Computed values

SnSe₃ (C2/m, no. 12) | r2SCAN+rVV10 | average volume per atom 26.8 Å3/atom